formula & symmetry & system & theory & result \\
\hline
Pd2Cr2C (10-11) & R-3m, rhombohedral & 7.2 Å slab & DFT-HSE06 & D(E) averaged from about 0.2 eV below to about 0.2 eV above EF 0.345 states/eV per atom; spin polarisation in the vicinity of the Fermi level 36.50 %; largest local spin magnetic moment μ_spin 2.950 Bohr magnetons \\
La2O (1 1 0) & P4/mmm, tetragonal & 10.2 Å slab & DFT-r2SCAN & D(E) averaged from about 0.2 eV below to about 0.2 eV above EF 0.966 states/eV per atom \\